Simulation summary

| formula | system | functional | remark | In 3d chemical shift in binding energy, referenced to the average of all In sites in the defect-free film [eV] |
|---|---|---|---|---|
| amorphous InGaZnO4 of low density (4.75 g/cm³) | In atom (with a share of the trapped electrons; neighbours O at 2.04, 2.12 and 2.17 Å; nearest metal In at 2.77 Å; 2.07 Å from the defect) at an O vacancy (charge 0; the missing O was bonded to 2 In and 1 Zn; nearest metals In at 2.1 Å, In at 2.2 Å, Zn at 2.5 Å, Zn at 2.8 Å and Zn at 3.6 Å) | r2SCAN ΔSCF | not checked against measurements; a learned potential made the glass | 0.16 |